Simulation summary

PdAuSn [I4mm] | MACE-MPA-0 (machine-learned potential) | bulk modulus B_0 98 GPa
Cs2SeTe2 [Cmc2_1] | MACE-MPA-0 (machine-learned potential) (remark: doubtful: it relaxed to a cell whose proportions differ from the given one's by over 8%) | bulk modulus B_0 10 GPa
lithium indium diselenide [I4_1/amd] | MACE-MPA-0 (machine-learned potential) | bulk modulus B_0 35 GPa
Cd4Zn2SeS3Te2 [Cm] | MACE-MPA-0 (machine-learned potential) | bulk modulus B_0 41 GPa
ordered Ta0.5Nb0.5W [P4/mmm] | DFT-PBEsol | bulk modulus B_0 258 GPa
Ga3Al5P4As4 [Cm] | GFN1-xTB (tight binding) | bulk modulus B_0 49 GPa
V2NbC [Cmcm] | PET-OMAD-S (machine-learned potential) | bulk modulus B_0 235 GPa
Cd3ZnSTe3 [R3m] | Stillinger-Weber (force field) | bulk modulus B_0 50 GPa
Hf5ZrSe8 [P1] | PET-MAD-S 1.6 (machine-learned potential) | bulk modulus B_0 86 GPa
Sn2PbSSe2 [Fmmm] | DFT-r2SCAN | bulk modulus B_0 54 GPa
FeTaGe [P6_3mc] | PET-OMat-S (machine-learned potential) | bulk modulus B_0 163 GPa
Zn4IrY5 [P4/mmm] | DFT-PBEsol | bulk modulus B_0 77 GPa
Ni5CoPtFe2 [Cm] | EAM (force field) | bulk modulus B_0 178 GPa
Pt3NiTi4Ge4 [P-43m] | SevenNet-0 (machine-learned potential) | bulk modulus B_0 134 GPa
CuNiLa2O6 [R-3] | DFT-PBEsol | bulk modulus B_0 181 GPa
PtLaGeSi [P2_1/m] | PET-OMat-S (machine-learned potential) | bulk modulus B_0 102 GPa
Ta2V4RhNi [Pm] | PET-OMat-S (machine-learned potential) | bulk modulus B_0 196 GPa
chalcopyrite zinc tin arsenide [I-42d] | MACE-MPA-0 (machine-learned potential) | bulk modulus B_0 60 GPa
Bi2ZnSr6 [P-62m] | DFT-PBEsol | bulk modulus B_0 25 GPa
Sc10FeRu [P-1] | DFT-r2SCAN | bulk modulus B_0 65 GPa
Zr6C5O [C2/m] | DFT-PBEsol | bulk modulus B_0 234 GPa
GaAl7N4P4 [P1] | PET-MAD-S 1.6 (machine-learned potential) | bulk modulus B_0 129 GPa
Co4LaCaGe4 [P4/mmm] | PET-OMat-S (machine-learned potential) | bulk modulus B_0 98 GPa
GaZnMgAuCa [C2] | DFT-r2SCAN | bulk modulus B_0 60 GPa